First-principles data

Crystal  Case  Functional  Remark  d(In-N) of the new bond, product [Å]
TaN(0001) (θ phase), NH-terminated with every next-layer N site filled by NH  reaction N-H* + InMe3 → N-InMe2* + CH4 (first ligand exchange), 0.89 nm² simulation cell  r²SCAN+rVV10  its electronic state is in doubt  2.08